| Compound | Space group | Case | Method | Result |
|---|---|---|---|---|
| MgTe | F-43m | +1.6% biaxial strain in the (001) plane, other dimensions held | PBEsol | lowest optical phonon at the zone centre (negative if imaginary) 225.9 cm⁻¹; mean electronic relative permittivity 5.583; long-wavelength refractive index (mean over directions) 2.363; birefringence (extraordinary less ordinary index) -0.005 |
| YScN2 | Cmmm | - | r²SCAN | hole mass (harmonic mean over directions) 0.374 m_e |